First-principles data

- tetragonal Cd₂PtRhH₂ in P4/mmm: r2SCAN formation energy -0.16 eV/atom
- columbite titanium dioxide: r2SCAN+U formation energy -3.30 eV/atom; vs expt.: TiO2 (rutile, P42/mnm): formation enthalpy = -945 kJ/mol, or -3.26 eV/atom (298.15 K)
- tetragonal Pd₃Ni in I4/mmm: PBE volume 14.4 Å³/atom
- monoclinic ZrBrCl in P2₁/m: r2SCAN+rVV10 calculated least direct gap 0.65 eV
- Ni2Mn3O8 in P63mc: r2SCAN+U formation energy -1.64 eV/atom
- orthorhombic InRhLi in Pmmm: r2SCAN volume 19.1 Å³/atom
- trigonal ScCo₂KO₄ in P3̄m1: r2SCAN+rVV10 largest atomic moment 2.32 μB, magnetisation 0.00 T, lead of parallel spins over the best other order -62 meV per magnetic atom
- NiAs-type chromium(II) selenide: r2SCAN formation energy -0.69 eV/atom